First-principles data

Within r2SCAN-D4//ωB97X-D3(BJ), the gas-phase dissociative ionization e⁻ + Ir(allyl)(CO) → Ir(CO) + allyl⁺ + 2 e⁻ (remark: not checked against measurements) is found to have a thermochemical threshold energy at 0 K of 11.18 eV.